{"compound": "TaAl3", "space_group": "I4/mmm", "system": "D022 structure, under a constant hydrostatic tension of 2 GPa, in tension along [100], other stresses relaxed, stress and strain counted from the hydrostatic state", "method": "DFT-PBEsol", "remark": "not checked against measurements; in r2SCAN an instability sets in before the peak", "ideal tensile strength (first maximum of the true stress) [GPa]": 19.8, "ε_eng at peak tensile stress [%]": 13.3}
{"compound": "one Re atom on free-standing monolayer 1H-MoSe2 with a vacancy of one Mo and all its six Se neighbours", "method": "rev-vdW-DF2 on r2SCAN+rVV10 geometries", "remark": "not checked against measurements; the empty opening is metastable; a trap on the path costs more to leave; leaving the opening costs more", "activation energy for penetration of the sheet from the site where it lands [eV]": 0.74}
{"compound": "oxygen vacancy near the GeO2/Ge(001) interface", "system": "5.1 Å into the amorphous GeO2 from interface 2, total charge 0, reaction: Ge-Ge + a free H atom → Ge• + H-Ge, or a bridge of H", "method": "DFT-r2SCAN", "remark": "one path at one site in one model; the start was held apart, and is no minimum; may include a change elsewhere in the stack; not checked against measurements", "relative energy of the initial state, neutral site plus free H atom as reference [eV]": -0.12}
{"compound": "amorphous Ga-Zn mixed oxide with a molar Ga-to-Zn ratio of 1:2", "system": "Ga atom (bonded to 4 O; 3.72 Å from the defect) at an O vacancy with one H 2.1 Å away (charge +1; as H on metal; the missing O was bonded to 3 Ga; the metals nearest to the vacant site are Ga at 1.9 Å, Ga at 2.2 Å, Ga at 2.4 Å, Zn at 2.6 Å and Zn at 2.7 Å)", "method": "HSE06 on r2SCAN geometries", "remark": "such values missed their lab check; a learned potential made the glass; the sign means little, as η is near 1", "gallium-71 quadrupolar coupling C_Q [MHz]": -13.3}
{"compound": "the (20-21)[1-210] symmetric tilt grain boundary in hcp Ru", "system": "pulled along its normal at 0 K with the lateral lattice held, 44-site bicrystal 2.7 Å across at its narrowest with boundaries 13 Å apart, 450 eV cutoff, strain counted from the clean bicrystal's length, tension positive", "method": "RPBE", "normal stress σ at a strain of 13.5% [GPa]": 32.0}
{"compound": "adsorbed Hf monomer at a type-B step (triangular microfacet) on Ag(111)", "method": "r2SCAN+rVV10", "remark": "this method missed its lab check on metal adatoms; one such structure, met by chance", "E_ads (free-atom reference) after it has entered or rearranged the surface [eV]": -5.057}
{"compound": "amorphous GeSe2", "system": "one He atom", "method": "rev-vdW-DF2 on r2SCAN+rVV10 geometries", "remark": "not checked against measurements; a learned potential made the glass", "permeation energy barrier ΔE_perm (top of the easiest pathway through the glass, with the free gas as zero), median value for 5 cells [eV]": 0.31, "energy barrier for diffusion along the easiest path through the glass (highest point minus lowest-energy site, median of 5 supercells) [eV]": 0.36}
{"compound": "RhSi", "space_group": "Pnma", "system": "freestanding 0.77-nm-thick (010)-oriented thin film, number of atomic layers N = 5", "method": "PBEsol on rescaled r2SCAN geometries", "remark": "functionals differ widely on its moments", "largest atomic moment, m_max [Bohr magnetons]": 0.00}
{"compound": "β-Si3N4(0001) with 6.0 OH and 6.0 NH per nm²", "system": "F atom (bonded to Mo; one of 5 alike) of intact adsorbed MoF6, coverage 0.67 per nm²", "method": "r2SCAN ΔSCF on r2SCAN+rVV10 geometries", "remark": "not checked against measurements; the surface is metastable, as it has a lower form; a bond of the surface opens", "ΔBE_initial(F 1s) vs. F bonded to Mo in MoF6(g) [eV]": -1.70}
{"compound": "Mo(CH2CHCH2)Cp(CO)2 adsorbed on Mo(321) precovered with 6.6 CO per nm²", "system": "1.67 nm² cell", "method": "rev-vdW-DF2", "remark": "an adsorbate's ring lies on the surface, and has nearly left its metal", "d_max(C-C) within the adsorbate [Å]": 1.47, "maximum C–O bond distance in the adsorbate [Å]": 1.31}
{"compound": "amorphous InGaZnO_x (In/Ga/Zn molar ratio 2/1/2)", "system": "Ga atom (neighbours O at 1.86, 1.94, 1.95 and 2.01 Å; H at 1.71 Å; nearest metal Zn at 2.87 Å; 1.71 Å from the defect) at an O vacancy holding one H (charge -1; as H on metal; the missing O was bonded to 2 In and 1 Ga; nearest metals Ga at 1.6 Å, In at 1.6 Å, In at 2.8 Å, Ga at 3.2 Å and Zn at 3.5 Å)", "method": "LAK ΔSCF on r2SCAN geometries", "remark": "not checked against measurements; a learned potential made the glass; it may ionize in a larger cell; metals trap two of the electrons, and in HSE06 such forms are almost never as stable as charge +1; without the cell's charged background, about 0.2 eV higher per unit of positive charge", "Ga 2p BE shift vs. mean Ga BE of the defect-free film [eV]": -0.30}
{"compound": "SiO2(101) surface in the α-cristobalite phase with a silanol number of 4.9 OH/nm² (single silanols)", "system": "etch step (*O)3SiF + HCl(g) + H2O(g) → (*O)2SiClF + *OH + H2O(g) (HCl breaking the Si-O back bond, with H2O as the proton's relay), in-plane cell area of 1.63 nm²", "method": "HSE06-D3(BJ)//r2SCAN+rVV10", "remark": "r2SCAN+rVV10 missed its lab check on barriers; a higher saddle may lie on the way", "backward activation energy Ea,b (adsorbed products as reference) [eV]": 0.34}
{"compound": "aluminum-doped Hf0.25Zr0.75O2, monoclinic P21/c polymorph, 12.5% cation-site substitution, 3.12% of O sites vacant as compensation", "system": "no applied stress, one SQS realization with cell contents Zr21Hf7Al4O62", "method": "r2SCAN+rVV10", "remark": "not checked against measurements", "theoretical energy band gap (counting any defect levels) [eV]": 4.18}
{"compound": "surface-hydroxylated m-ZrO2(-111) (4.5 OH_br/nm²)", "system": "C atom (in C5HF6O2; bonded to O and 2 C; one of 2 alike) of reacted hexafluoroacetylacetone (enol) (split into C5HF6O2 (on Zr) and H (on O)), surface concentration Γ = 0.75 nm⁻²", "method": "HSE06 ΔSCF on r2SCAN+rVV10 geometries", "remark": "not checked against measurements; other products may be lower; less sure, as electrons probably drifted into a level that the hole pulls down", "core-level C 1s binding-energy shift (relative to C bonded to O and 2 C in gaseous Hhfac, a mean over 2 such atoms) [eV]": -1.58}
{"compound": "ordered Hf0.5Zr0.5O2", "space_group": "Pc", "system": "complex formed by a Ta dopant on a Hf site and a N dopant on an O site, polar orthorhombic phase, Hf and Zr in alternate (001) planes, charge +1, spin 1/2, on the O site with 2 Hf and 1 Zr at a mean 2.11 Å, about C1 symmetry, nucleus: O with 1 Ta at 2.07 Å, 1 Hf at 2.08 Å and 1 Zr at 2.20 Å, 2.64 Å from the atom with the most spin", "method": "DD-PBE0 on HSE06 geometries", "remark": "this charge is never the stable one", "¹⁷O A_iso [MHz]": -7.68, "anisotropic part b of the ¹⁷O hyperfine interaction (A∥ = a_iso + 2b) [MHz]": -6.65, "¹⁷O quadrupolar coupling constant CQ [MHz]": 1.84, "∫(ρ↑ − ρ↓) dV over the atom's Voronoi cell [electrons]": 0.037}
{"compound": "N2H4 + Cl → NH2NH + HCl reaction with all species adsorbed on Rh(100)", "method": "harmonic transition-state theory on optB88-vdW//rev-vdW-DF2", "remark": "the same calculation in rev-vdW-DF2 missed its lab check on barriers; only an estimate, as no saddle converged; a reactant or product has no intact minimum", "log10 of the forward rate constant in site⁻¹ s⁻¹ at 200 °C and unit coverages": -2.7, "log10 of the forward rate constant in site⁻¹ s⁻¹ at 300 °C and unit coverages": 0.1, "log10 of the forward rate constant in site⁻¹ s⁻¹ at 400 °C and unit coverages": 2.0}